Calculated properties

KCdSb(001) (space group #129) was studied in r2SCAN+rVV10, where its surface energy equals 0.22 J/m^2.

Within r2SCAN+rVV10, NaTlBi4(151) (space group #63) (remark: perhaps lowered by a distortion) is found to have a surface energy of 0.39 J/m^2.

Within r²SCAN, Mn2Fe3Al3(112) (space group #8) is found to have a surface energy of 1.79 J/m^2.

Ta3W2(112) (space group #139) was studied in GGA-PBEsol, where its surface energy equals 3.22 J/m^2.